DFT results

According to r2SCAN meta-GGA, V4Ga2CN (P-3m1) has a resistivity from phonons at 300 K (in the basal plane) of 17.13 μΩ cm, a resistivity from phonons at 300 K (along c) of 112.4 μΩ cm, an electron-phonon coupling constant λ of 0.312 and an electrons' mean free path at 300 K of 5.751 nm.
According to PET-OMat-S+D3(BJ) (machine-learned potential), ordered GaP0.4Sb0.6 (I-4m2) (remark: without LO-TO splitting) has a top optical phonon of 328 cm-1.
According to DFT-LDA, LuMgNS (P4/mmm) has a volume of 14.8 Å³/atom.
According to HSE06 hybrid DFT, CaTl2GeSe4 (I-42m) has an energy of formation of -0.82 eV/atom.